Computed values

formula & symmetry & theory & remark & result \\
\hline
orthorhombic PdS2 & Pbca & B3LYP & it relaxed far from the starting structure & calculated least direct gap 2.93 eV \\
kagome Bi5Ti3Cs & - & SCAN, Reuss's bound, as under hydrostatic pressure & - & bulk modulus 18 GPa \\